DFT results

## one-dimensional long-period superstructure PdCu3 (#123)
r2SCAN results
density of states within about 0.4 eV of the Fermi energy: 0.267 states/eV per atom

## K6MgTe4 (potassium magnesium telluride) (#186)
PBE results
computed minimum direct band gap: 1.961 eV

## GdBi (Fm-3m), -1.6% biaxial strain in the (111) plane
LDA results
remark: doubtful
density of states within about 0.2 eV of the Fermi energy: 0.163 states/eV per atom
spin polarization P close to the Fermi level: 14.94 %

## Sr2FeCuO6 (strontium iron copper oxide) (#225)
revPBE results
density of states within about 0.2 eV of the Fermi energy: 0.420 states/eV per atom
spin polarization P close to the Fermi level: -37.58 %
largest on-site spin moment: 2.437 μ_B

## B5 P3 Sb2 (#160), on the lattice of B5P3As2
LDA results
remark: doubtful: the gap is so narrow that the bands may be crossed or inverted
computed minimum direct band gap: 1.960 eV

## delta-AuSn (#194), +2% uniaxial strain along [11-20], other dimensions held
r2SCAN results
density of states within about 0.2 eV of the Fermi energy: 0.316 states/eV per atom
mean Fermi velocity ⟨vF⟩: 11.79 10⁵ m/s
strain energy per atom: 2.829 meV per atom
uniaxial stress (+ tensile, − compressive): 2.023 GPa

## Ag6GaSb (silver gallium antimonide) (#25), -2.25% uniaxial strain along [100], other dimensions held
PBE+D4 results
density of states within about 0.2 eV of the Fermi energy: 0.289 states/eV per atom

## ordered Sn0.5Ge0.5 (#166)
rev-vdW-DF2 results
bulk modulus B0: 40 GPa

## Li2W2O7 (lithium tungsten oxide) (#2), +2% biaxial strain in the (001) plane
PBEsol results
remark: doubtful: two programs disagree under PBEsol
directionally averaged hole effective mass (harmonic mean): 4.897 mₑ

## InGaPAs (R3m)
PBEsol results
remark: without LO-TO splitting
maximum zone-center phonon frequency (no LO-TO splitting): 315 1/cm

## ordered Sc0.75Ga0.25N (#12)
PBEsol results
directionally averaged hole effective mass (harmonic mean): 0.462 mₑ

## intermetallic NbMoCo6 (#187)
PBE results
total magnetic moment per atom: 0.25 μB/atom

## intermetallic Ti2MoCo (#123)
MACE-MPA-0 (machine-learned potential) results
elastic constant C44: 34.15 GPa
Poisson's ratio (Hill): 0.383
aggregate compressional wave velocity VP: 5.465 km s⁻¹
transverse wave speed cT in a polycrystalline solid: 2.383 km s⁻¹
elastic-constant Debye temperature TD: 328.8 K

## intermetallic FeCu (#166)
PET-OMat-S (machine-learned potential) results
elastic constant C44: 52.10 GPa

## ordered Sn0.25Ge0.25Si0.5O2 (#6)
PBE results
directionally averaged hole effective mass (harmonic mean): 1.440 mₑ

## Pb5Sn2S5Se2 (R3m)
LDA results
volume per atom: 24.8 Å³ per atom